Calculated properties

## Sc₄Ta₂C₅ (C2/m)
r2SCAN results
formation energy: -0.74 eV atom⁻¹

## AgAsS (Pnma)
r2SCAN results
formation energy: -0.12 eV atom⁻¹